| Crystal | System | Theory | Remark | BE(O 1s) relative to E_vac of the surface prior to adsorption (single-line experimental calibration) [eV] | Binding energy offset of the oxygen 1s photoemission peak from the substrate's own peak [eV] |
|---|---|---|---|---|---|
| hydroxylated monoclinic HfO2(001) surface (7.6 bridging OH/nm²) | O atom (bonded to O and Hf of the surface; accepting an H bond from O) of adsorbed atomic O, coverage 0.95 per nm² | HSE06 ΔSCF on r2SCAN+rVV10 geometries | its lab check passed, but had no case like this; less sure, as electrons probably drifted into a level that the hole pulls down | 536.84 | 1.53 |